Computed values

According to r²SCAN, a (210)-oriented surface of A15 Mo3Ir has a γ_surf of 2.98 J/m².